Computed values

a-InGaZnO4 obtained at a quenching rate of 270 K ps⁻¹, Ga atom (bonded to 4 O at 1.81 to 1.89 Å), defect-free, quenched sample 7 | HSE06 on r2SCAN geometries (remark: such values missed their lab check; a learned potential made the glass) | gallium-71 quadrupolar coupling C_Q: 17.2 MHz